Calculated properties

baddeleyite-type HfO2, point defect Ag_i, spin magnetic moments of 0 and 1 μB in charge states +3 and +2, respectively by HISS (remark: the host also self-traps holes; such values missed their lab check) => vertical emission energy if radiative (hole capture at charge +2) 0.28 eV, vertical photoionization energy (hole release from charge +3) 2.78 eV